Computed values

AM05 gives tetragonal AlMn2Pb (I4mm) an electronic DOS in a window of about ±0.2 eV centered on the Fermi energy of 0.820 states/eV per atom and an average electron speed at the Fermi level of 1.742 10⁵ m/s. PET-MAD-S 1.6 (machine-learned potential) predicts that monoclinic C3V4 (C2/m) has a compression modulus of 225 GPa. rSCAN gives FePd5 (P-62m) a net spin moment of 0.82 μ_B/atom. MACE-MPA-0+D3(BJ) (machine-learned potential) predicts that monoclinic AlGeIn3O8 (Cm) has a compression modulus of 105 GPa.